Calculated properties

| Crystal | Space group | Case | Method | Remark | Result |
|---|---|---|---|---|---|
| orthorhombic FeMn2Si2 | #71 | same cell size and shape as FeTi2Si2 | HSE | - | density of electronic states g(E) within roughly 0.2 eV on either side of the Fermi level 0.385 states/eV per atom; degree of spin polarisation around E_F -27.75 %; highest spin moment of any atom 3.913 μB |
| orthorhombic CTe2 | #64 | P = 3 GPa | HSE06+D3(BJ) | - | density of electronic states g(E) within roughly 0.2 eV on either side of the Fermi level 0.174 states/eV per atom |
| trigonal Zn6CAs2 | #162 | P = 10 GPa | HSE | - | density of electronic states g(E) within roughly 0.2 eV on either side of the Fermi level 0.144 states/eV per atom |
| orthorhombic Pt3Ag5 | #65 | +4.5% [100]/[010] shear strain | HSE | - | density of electronic states g(E) within roughly 0.2 eV on either side of the Fermi level 0.349 states/eV per atom; strain energy 6.462 meV atom⁻¹; tangential stress 2.748 GPa |
| monoclinic SnHfSSe3 | #6 | same cell size and shape as SnTiSSe3 | rev-vdW-DF2 | - | density of electronic states g(E) within roughly 0.2 eV on either side of the Fermi level 0.223 states/eV per atom |
| tetragonal CrZn | #129 | same cell size and shape as CrAl | HSE | - | density of electronic states g(E) within roughly 0.2 eV on either side of the Fermi level 0.421 states/eV per atom; mean Fermi speed 4.207 10⁵ m/s |
| hexagonal CsTiI3 | #194 | +2% (10-10) biaxial strain | r²SCAN | doubtful: the cells may be in different spin or electronic states, so their differences needn't come from the stated change | density of electronic states g(E) within roughly 0.2 eV on either side of the Fermi level 0.570 states/eV per atom |
| tetragonal CoNiCu3Al5 | #99 | - | HSE | - | density of electronic states g(E) within roughly 0.2 eV on either side of the Fermi level 0.143 states/eV per atom; degree of spin polarisation around E_F 9.57 %; highest spin moment of any atom 1.154 μB |
| tetragonal CoAu2Pd | #123 | - | r²SCAN | - | density of electronic states g(E) within roughly 0.2 eV on either side of the Fermi level 0.387 states/eV per atom; mean Fermi speed 5.834 10⁵ m/s; degree of spin polarisation around E_F -13.19 %; highest spin moment of any atom 2.056 μB |
| Y5CuIn4 | P4/mmm | - | r²SCAN | - | density of electronic states g(E) within roughly 0.2 eV on either side of the Fermi level 0.561 states/eV per atom |
| HfNbSi2C4 | P3m1 | - | LAK | - | density of electronic states g(E) within roughly 0.2 eV on either side of the Fermi level 0.350 states/eV per atom |
| orthorhombic In3Al2N3Sb2 | #44 | - | WC | - | density of electronic states g(E) within roughly 0.2 eV on either side of the Fermi level 0.183 states/eV per atom |
| monoclinic Ge3Se4 | #12 | +0.8% (010) biaxial strain | GGA-PBEsol | - | density of electronic states g(E) within roughly 0.2 eV on either side of the Fermi level 0.338 states/eV per atom; strain energy 0.622 meV atom⁻¹; average in-plane normal stress (+ tensile, − compressive) 0.760 GPa |
| bcc Zr | - | - | rev-vdW-DF2 | - | density of electronic states g(E) within roughly 0.2 eV on either side of the Fermi level 1.679 states/eV per atom; mean Fermi speed 4.278 10⁵ m/s |
| monoclinic Hf4Ni3Au | #6 | - | r2SCAN+rVV10 | - | density of electronic states g(E) within roughly 0.2 eV on either side of the Fermi level 0.589 states/eV per atom |
| MoRh8 | I4/mmm | - | GGA-PBEsol | - | density of electronic states g(E) within roughly 0.2 eV on either side of the Fermi level 1.000 states/eV per atom |
| rhombohedral Mn3Zn | #166 | - | DFT-LDA | - | density of electronic states g(E) within roughly 0.2 eV on either side of the Fermi level 1.191 states/eV per atom; mean Fermi speed 2.576 10⁵ m/s; highest spin moment of any atom 0.000 μB |
| Zr2GaC | P63/mmc | - | MS-PBEl | - | density of electronic states g(E) within roughly 0.2 eV on either side of the Fermi level 0.338 states/eV per atom |
| Hf3Ni3Ge2Si | P-62m | +3.6% biaxial strain in the (10-10) plane | vdW-DF-cx | - | density of electronic states g(E) within roughly 0.2 eV on either side of the Fermi level 0.513 states/eV per atom |
| orthorhombic Ta6V2Pd | #71 | +1% axial strain in the [010] direction | HSE | - | density of electronic states g(E) within roughly 0.2 eV on either side of the Fermi level 0.649 states/eV per atom; strain energy 1.189 meV atom⁻¹; tension-positive uniaxial stress 2.192 GPa |
| tetragonal CaCuSb2 | #129 | - | r²SCAN | - | density of electronic states g(E) within roughly 0.2 eV on either side of the Fermi level 0.430 states/eV per atom |
| Ag4Ru5 | I4/mmm | - | mBEEF | - | density of electronic states g(E) within roughly 0.2 eV on either side of the Fermi level 0.849 states/eV per atom |
| famatinite Cu3SbS4 | I-42m | - | r2SCAN-L | - | density of electronic states g(E) within roughly 0.2 eV on either side of the Fermi level 0.188 states/eV per atom |
| tetragonal BaLaTi2O5 | #123 | - | DFT-LDA | - | density of electronic states g(E) within roughly 0.2 eV on either side of the Fermi level 0.381 states/eV per atom |